Simulation summary

## Sr4PoS3 (Pm-3m)
SG4 results
remark: doubtful: it includes the strain energy of another functional's geometry
energy of mixing from SrPo and SrS in the Fm-3m structure: 124.2 meV/atom

## cubic Po3SSr4 (Pm-3m)
GGA-PBEsol results
remark: doubtful: the cell and its end members may not have kept one structure
energy of mixing from SrPo and SrS in the Fm-3m structure: 99.60 meV/atom